Simulation summary

r2SCAN+rVV10//rev-vdW-DF2 run on surface reaction CH3OH* → CH3* + OH* on Ir(111) precovered with 1.9 (Cp)/nm², lateral cell area: 1.61 nm² (remark: not checked against measurements; the layer has a lower arrangement that the search missed) finished: reaction energy with each species adsorbed separately = -0.38 eV
PBEsol on HSE06 geometries run on aluminum nitride (AlN), V(Al)-Ge(Al) associate, charge +1, spin 3/2, about Cs symmetry, nucleus: N with 3 Al at 1.88 Å, 3.48 Å from the atom with the most spin finished: ¹⁴N isotropic hyperfine coupling constant = 6.30 MHz, ¹⁴N anisotropic hyperfine constant b (A∥ = a + 2b) = 10.2 MHz, ¹⁴N NQCC = 4.44 MHz, spin density integrated over the atom's Voronoi cell = 0.683 electrons